{"compound": "non-polar orthorhombic (Pbcn) HfO2 with Sc on 12.5% of the cation sites and W on 6.25% of the cation sites", "system": "stress-free, one quasi-random Hf26Sc4W2O64 cell", "method": "r²SCAN", "remark": "not checked against measurements", "energy above the polar orthorhombic phase (Pca2_1) [meV per formula unit]": -10.2}
{"compound": "gallium mononitride (GaN)", "system": "B substituting for Ga adjacent to Fe substituting for Ga (B_Ga–Fe_Ga), charge +1, spin 3, about C1 symmetry, nucleus: B with 3 N at 1.52 to 1.53 Å, part of the defect, 3.16 Å from the atom with the most spin", "method": "r2SCAN on HSE06 geometries", "remark": "a state with opposed spins is lower; not HSE06's ground state", "CQ(¹¹B) [MHz]": 3.66, "local spin population from Voronoi analysis [electrons]": 0.011}
{"compound": "a-SiO₂ (4.1 OH/nm²)", "system": "Sb atom (in C2H6NSb; bonded to N, and to 2 O of the surface) of the adsorbed product of the step O-H* + O-Sb(NMe2)2* → (O)2Sb(NMe2)* + HNMe2 (earlier: Sb(NMe2)3 binds at O-H and loses NMe2 as HNMe2), θ = 0.69 nm⁻²", "method": "r2SCAN ΔSCF on r2SCAN+rVV10 geometries", "remark": "not checked against measurements; one small patch, and a learned potential made the glass; the surface is metastable, as it has a lower form; the product may have lower forms; less sure, as electrons probably drifted into a level that the hole pulls down", "core-level Sb 3d5/2 binding-energy shift (relative to Sb bonded to 3 N in gaseous Sb(NMe2)3) [eV]": 1.27, "final-state (screening) part of the Sb 3d5/2 shift (relative to Sb bonded to 3 N in gaseous Sb(NMe2)3) [eV]": -0.28}
{"compound": "an As dangling bond (backed by one Al, one Ga and one In) near the interface of Al2O3 on As-terminated In0.5Ga0.5As(001)", "system": "1.0 Å into the In0.5Ga0.5As from interface 2, the lower As-terminated (001) face of In0.5Ga0.5As against Al2O3, total charge 0, reaction: As• + H2S → As-SH + H", "method": "r²SCAN", "remark": "one path at one site in one model; the released atom ends up bonded, not free; an end point may not be fully relaxed; the path dips below its start; the path dips below its end; not checked against measurements", "ΔE_rxn [eV]": 0.00}
{"compound": "the gas-phase dissociative electron attachment e⁻ + AsMe2(OtBu) → AsMe(OtBu)⁻ + CH3", "method": "B2GP-PLYP-D3(BJ)//ωB97X-D3(BJ)", "remark": "not checked against measurements", "thermodynamic threshold (T = 0 K) [eV]": 1.93}
{"compound": "ordered GeSe₀.₂₅S₀.₇₅", "space_group": "P1̄, #2", "system": "Al substituting for Ge (Al_Ge), ordered alloy, Wyckoff position 2i, coordinated by 3 S at a mean distance of 2.44 Å, growth conditions minimizing its formation energy, μ_Al = -2.25 eV and μ_Ge = 0 eV referenced to the elemental phases", "method": "r2SCAN+rVV10 with HSE06 band edges", "remark": "not checked against measurements", "E_f(q = +1, EF = E_VBM) [eV]": 1.06, "E_f(q = 0, EF = E_VBM) [eV]": 1.74, "E_f(q = -1, EF = E_VBM) [eV]": 2.58, "midgap formation energy [eV]": 1.74}
{"compound": "corundum (aluminum(III) oxide)", "system": "Y substituting for Al adjacent to an O monovacancy (Y_Al–V_O), charge state +1, total spin 1/2, approximate point group C1", "method": "r2SCAN on HSE06 geometries", "sum of Al atomic spin populations [electrons]": 0.47, "sum of O atomic spin populations [electrons]": 0.29, "sum of Y atomic spin populations [electrons]": 0.24}
{"compound": "aluminium nitride (AlN)", "system": "Mg substituting for Al adjacent to Mg substituting for Al (Mg_Al–Mg_Al), charge +1, spin 3/2, about C1 symmetry, nucleus: N with 2 Al at 1.87 to 1.88 Å and 2 Mg at 2.05 to 2.09 Å, with the most spin", "method": "HSE", "¹⁴N principal hyperfine coupling constant (smallest in magnitude) [MHz]": -5.45, "¹⁴N HFC principal value Aii (second largest in magnitude) [MHz]": -5.84, "¹⁴N HFC tensor principal value of greatest magnitude [MHz]": 25.1, "core-polarization correction to the ¹⁴N Fermi-contact hyperfine coupling [MHz]": -10.7}
{"compound": "gaseous GeF4(py)", "system": "name: tetrafluoro(pyridine)germanium", "method": "G0W0@ωB97X-D3(BJ)//ωB97X-D3(BJ)", "EB of occupied level 1 (numbered from the HOMO, degenerate levels grouped) [eV]": 10.9, "EB of occupied level 2 (numbered from the HOMO, degenerate levels grouped) [eV]": 11.8, "EB of occupied level 3 (numbered from the HOMO, degenerate levels grouped) [eV]": 12.5, "EB of occupied level 4 (numbered from the HOMO, degenerate levels grouped) [eV]": 13.7, "EB of occupied level 5 (numbered from the HOMO, degenerate levels grouped) [eV]": 14.2, "EB of occupied level 6 (numbered from the HOMO, degenerate levels grouped) [eV]": 14.4}
{"compound": "pristine Mo(110)", "system": "band of the Al-C stretch of CH3 bonded to Al (one mode per cell) at the reacting site after the step AlMe3 → AlMe2* + Me*, lateral cell size 1.1 nm²", "method": "r2SCAN+rVV10", "remark": "not checked against measurements; the product may have lower forms", "absolute IR intensity A per cell (E-field perpendicular to the surface) [km/mol]": 13}
{"compound": "rhombohedral dibismuth tritelluride", "system": "W substituting for Bi (W_Bi)", "method": "HSE", "remark": "a further charge may be stable; this method missed its lab check", "lowest thermodynamically stable charge state [e]": 0.00}
{"compound": "IGZO (ZnInGaO₄)", "space_group": "R3m, #160", "system": "N substituting for O (N_O), ordered model, O site coordinated by 3 Ga and 1 Zn, charge state -1", "method": "PBEsol (partly with r2SCAN force constants) + T-matrix", "remark": "not checked against measurements; the defect's scattering is probably a little low; a charged defect's resonance can depend on the cell's size; the real, disordered material conducts heat much less well", "lowest phonon scattering resonance frequency (sharp or broad) from phase-shift analysis [THz]": 2.4}
{"compound": "cubic lanthanum sesquioxide", "system": "B substituting for O (B_O), Δμi = 0 for all elements, relative to the elemental phases", "method": "HSE", "remark": "not checked against measurements", "E_f(q = +4, EF = E_VBM) [eV]": -6.82, "E_f(q = +2, EF = E_VBM) [eV]": 0.04, "E_f(q = +1, EF = E_VBM) [eV]": 4.14, "E_f(q = 0, EF = E_VBM) [eV]": 8.26, "E_f(q = -1, EF = E_VBM) [eV]": 12.45, "E_f(q = -2, EF = E_VBM) [eV]": 17.18}
{"compound": "zinc-blende SiGe", "space_group": "F-43m", "system": "P on Ge's site next to a vacancy of Ge, an ordered alloy, net spin 1 μB at charge 0 and 0 μB at charge -1", "method": "r²SCAN", "remark": "the same atoms are lower as another defect; it has rearranged away from the named sites; a lower electronic state was found; one vibration describes it poorly; from an extrapolated curve; such values missed their lab check", "Huang–Rhys factor in charge state 0, starting from the geometry of charge state -1": 20}
{"compound": "2×1-reconstructed (100) face of germanium with each row consisting of identically oriented OH–Ge–Ge–H dimers", "system": "band of the O-H stretch of OH bonded to Ge (3 modes per cell) at the reacting site before the step O-H* + MoO2Cl2 → O-MoO2Cl* + HCl, lateral cell size 1.3 nm²", "method": "r2SCAN+rVV10", "remark": "not checked against measurements", "absolute IR intensity A per cell (E-field perpendicular to the surface) [km/mol]": 50}
{"compound": "(0001)-oriented β-Si₃N₄ with 6.0 NH₂ and 6.0 NH surface species per nm²", "system": "band of the wag of NH2 bonded to Hf and Si (mixed with the twist of NH2 bonded to Hf and Si; the higher in wavenumber of 2 such; one mode per cell) at the reacting site after the step N-HfCl2(NH2)* + NH3 → N-HfCl(NH2)2* + HCl (earlier: HfCl4 binds at N-H and loses Cl as HCl, then NH3 replaces the grafted group's Cl with NH2, releasing HCl), lateral cell size 1.5 nm²", "method": "rev-vdW-DF2", "remark": "not checked against measurements; the product may have lower forms", "absolute IR intensity A per cell (E-field perpendicular to the surface) [km/mol]": 17}
{"compound": "InAs (space group F-43m) doped with 5.6×10²⁰ cm⁻³ Ti occupying 3.12% of the In sublattice", "system": "neutral dopants in periodic images, cell of undoped host at r2SCAN+rVV10, -42m, no SOC", "method": "TASK on r2SCAN geometries", "remark": "not checked against measurements; another form is close in energy, and other methods may prefer it", "majority-channel Ti d-level centroid in the conduction band, E − E_VBM [eV]": 1.76, "lower band edge of the majority-channel Ti d resonance in the conduction band with respect to the VBM [eV]": 1.24, "top of the titanium d level, majority spin, in the conduction band, above the valence band edge [eV]": 2.52, "occupation of the Ti d level in the conduction band in the majority-spin channel [%]": 0.0, "localization on Ti of the majority-spin Ti d level in the CB [%]": 61}
{"compound": "layer of Si atoms on the Al/Cu-terminated (001) facet of η2-CuAl (lattice axes ordered b < c < a)", "system": "simulation cell of 1.23 nm² in the surface plane", "method": "rev-vdW-DF2", "work function Φ at 0.8 nm⁻² [eV]": 4.36, "average Bader charge per adsorbate at a coverage of 0.8 nm⁻² [e]": -1.18, "work function Φ at 2.4 nm⁻² [eV]": 4.66, "average Bader charge per adsorbate at a coverage of 2.4 nm⁻² [e]": -1.11, "work function Φ at 4.1 nm⁻² [eV]": 4.84, "average Bader charge per adsorbate at a coverage of 4.1 nm⁻² [e]": -1.02}
{"compound": "carborundum (SiC)", "space_group": "F4̄3m, #216", "system": "aluminum on the silicon site at the undissociated screw dislocation, Burgers vector 1/2⟨110⟩, line along ⟨110⟩, core structure: glide set, reconstructed with a double period, one defect per 12.3 Å of line", "method": "r²SCAN", "nearest-neighbor distance of Al in bulk, q = -1 [Å]": 1.97, "q_Löwdin(Al), bulk, defect charge -1 [e]": 0.82}
{"compound": "HCOO(ads) on PhEt/Ru(101̄5) (PhEt coverage 1.8 nm⁻²)", "system": "1.69 nm² cell, PhEt: ethylbenzene", "method": "r2SCAN+rVV10//rev-vdW-DF2", "remark": "the same calculation in rev-vdW-DF2 missed its lab check on clean surfaces; the clean surface's cell may differ in width", "ΔE_ads relative to the clean surface (positive = weaker adsorption) [eV]": -0.20}
{"compound": "a shorted capacitor of polar (Pca21) Hf0.5Zr0.5O2 (111) between Rh(111) electrodes", "system": "6 cation planes thick, ordered alloy, fcc Rh strained to fit the film, abrupt single-domain model, polarization counted from cubic fluorite, with 1/2 O removed and 1/2 N added for each outermost cation at its top interface, polarized away from the top interface, at the interface that the polarization points toward", "method": "r2SCAN+rVV10", "remark": "not checked against measurements", "areal number density of film O to electrode Rh contacts [per nm²]": 6.6, "d_min(O_film–Rh_electrode) [Å]": 2.01, "interatomic distance averaged over O(film)···Rh(electrode) contacts [Å]": 2.06, "areal number density of film Zr to electrode Rh contacts [per nm²]": 17.7, "d_min(Zr_film–Rh_electrode) [Å]": 2.85, "interatomic distance averaged over Zr(film)···Rh(electrode) contacts [Å]": 3.35}
{"compound": "m-zirconium(IV) oxide", "system": "Ca substituting for Zr adjacent to Cl substituting for O (Ca_Zr–Cl_O), charge -2, spin 1/2, on the O site with 3 Zr at a mean 2.09 Å, about C1 symmetry, nucleus: Zr with 7 O at 2.07 to 2.29 Å, 3.11 Å from the atom with the most spin", "method": "PBEsol on HSE06 geometries", "remark": "hardly checked against measurements for such a metal; the orbital term is left out, and may be large; the isotropic part lacks core polarization", "axial hyperfine parameter b of ⁹¹Zr (defined by A∥ = a + 2b) [MHz]": -7.31}
{"compound": "gaseous ZrCpF2", "system": "name: (cyclopentadienyl)difluorozirconium", "method": "G0W0@ωB97X-D3(BJ)//ωB97X-D3(BJ)", "remark": "not checked against measurements", "EB of occupied level 1 (numbered from the HOMO, degenerate levels grouped) [eV]": 6.8, "EB of occupied level 2 (numbered from the HOMO, degenerate levels grouped) [eV]": 9.6, "EB of occupied level 3 (numbered from the HOMO, degenerate levels grouped) [eV]": 9.8, "EB of occupied level 4 (numbered from the HOMO, degenerate levels grouped) [eV]": 13.7, "EB of occupied level 5 (numbered from the HOMO, degenerate levels grouped) [eV]": 13.8, "EB of occupied level 6 (numbered from the HOMO, degenerate levels grouped) [eV]": 13.8}
{"compound": "SiOCN glass (H atomic fraction 11%, model stoichiometry Si₄₀O₄₀N₁₈C₁₀H₁₄)", "system": "reaction Si-N + H2S → Si-SH + H-N of one molecule with one Si-N bond, single representative bond, d(Si–N) = 1.74 Å, attacked Si bonded to 3 O + 1 N, leaving N to 1 H + 2 Si at 107° and 139° from the bond", "method": "PBE0-D3(BJ) on r2SCAN+rVV10 geometries", "remark": "the same calculation in r2SCAN+rVV10 missed its lab check on reaction energies; the glass is a bond-switching model; the attacked bond doesn't fully break", "product-state energy with the free molecule plus empty glass as the zero of energy (negative = more stable) [eV]": 1.34}
{"compound": "amorphous Al₂O₃ capacitor with W(110) electrodes and 6.2 excess O atoms per nm²", "system": "O atom (bonded to 2 Al at 1.84 to 1.88 Å and 2 W at 2.14 to 2.23 Å; 2.8 Å from the defect's centre; 1.7 Å into the amorphous Al2O3 from the electrode's outer plane) at H on O's site (1.5 Å into the amorphous Al2O3 from the electrode's outer plane) in a stack", "method": "r2SCAN ΔSCF", "remark": "atoms' shifts narrowly missed their lab check; one small model of the interface; the stack has a lower, rebuilt form; includes a wider rearrangement of the stack; atoms move off their sites", "O 1s CLS vs. the same atom with the defect absent [eV]": 0.74}
{"compound": "short-circuited RuAl(110)/ZrO₂(001)/RuAl(110) capacitor with a ferroelectric Pca2_1 film", "system": "8 cation planes thick, CsCl-type RuAl strained to fit the film, abrupt single-domain model, polarization counted from cubic fluorite, polarized from bottom to top, with one O moved from the film's outermost layer into the electrode at the top interface, one per 80 Å², neutral cell, planes counted from the interface that the polarization points away from", "method": "r2SCAN+rVV10", "remark": "not checked against measurements", "mean Bader charge per cation in cation plane 1 [e]": 2.50, "mean Bader charge per cation in cation plane 2 [e]": 2.68, "mean Bader charge per cation in cation plane 3 [e]": 2.68, "mean Bader charge per cation in cation plane 4 [e]": 2.68, "mean Bader charge per cation in cation plane 5 [e]": 2.68, "mean Bader charge per cation in cation plane 6 [e]": 2.68}
{"compound": "gallium monoarsenide (GaAs)", "system": "As-on-Ga antisite defect adjacent to C substituting for As (As_Ga–C_As), q = +1, C3v", "method": "r²SCAN", "bond length r(C–As) at the defect centre (64-site cell, one-point Brillouin-zone sampling) [Å]": 2.023, "total spin moment m_spin [μB]": 0}
{"compound": "the aqueous conversion of [MoO(H2PO4)(OH)2(H2O)2] (distorted octahedral, doublet, ligand bound by 1 phosphoryl O, protonated at phosphoryl O ×2) to [MoO(H2PO4)(OH)2(H2O)] (square pyramidal, doublet, ligand bound by 1 phosphoryl O, protonated at phosphoryl O ×2)", "system": "balanced by liquid water; ligand, in any protonation state: phosphate", "method": "r2SCAN-D4/SMD//B3LYP-D4 with no outer waters", "remark": "not checked against measurements", "standard Gibbs energy difference (products − reactants) at 25 °C [kJ mol⁻¹]": 4.9}
{"compound": "the reaction Cu(hfac)(vtms)(g) + 2 Al(CH3)3(g) → CuAl2(s) + vtms(g) + 11/16 CF2CCHCCF(g) + 63/16 CH3F(g) + 2 CO(g) + 13/8 CH4(g)", "system": "hfac: hexafluoroacetylacetonate, vtms: vinyltrimethylsilane, SiC5H12", "method": "r2SCAN+rVV10//rev-vdW-DF2", "remark": "this method missed its lab check, putting depositions too far uphill", "reaction energy without zero-point or thermal corrections [eV]": 5.00, "Gibbs reaction energy at 200 °C, all gases at 1 bar each [eV]": 0.60, "Gibbs reaction energy at 300 °C, all gases at 1 bar each [eV]": -0.28, "Gibbs reaction energy at 400 °C, all gases at 1 bar each [eV]": -1.14}
{"compound": "one extra W atom in phosphosilicate glass whose P:Si atomic ratio is 1:8", "system": "EF at midgap", "method": "PBEsol on r2SCAN geometries", "remark": "not checked against measurements; the glass is a bond-switching model; no lower charge was tried", "stable charge state q [e]": 0.00}
{"compound": "reactant complex of the gas-phase ligand exchange Al(C2H5)2(CH3) + Al(CH3)3 → Al(C2H5)(CH3)2 + Al(C2H5)(CH3)2", "system": "2S+1 = 1", "method": "ωB97X-D3(BJ)", "ΔS with respect to the free reactants at 298 K and 1 bar [J/(mol K)]": -200.4, "Al-Al bond length for the extra bond linking the two reactants [Å]": 2.56, "Mayer bond order of the additional Al–Al bond between the two reactants": 0.23, "C–Al bond length (additional bond between the reactants) [Å]": 2.12, "Mayer bond index of the additional C–Al bond joining the two reactants": 0.56, "sum of Hirshfeld atomic charges Σq over the fragment from reactant 1 [e]": 0.00}
{"compound": "Al(CH₃)₃ adsorbed on Al-terminated Al₃Ta(110) precovered with 5.7 I per nm²", "system": "simulation cell of 1.4 nm² in the surface plane", "method": "rev-vdW-DF2", "remark": "this method missed its lab check on clean surfaces; the layer rearranges into a higher form than its reference, and a lower one may exist; it may split as it lands; an adsorbed state may be short-lived; it binds differently on the clean surface", "ΔE_ads relative to the clean surface (positive = weaker adsorption) [eV]": 0.50}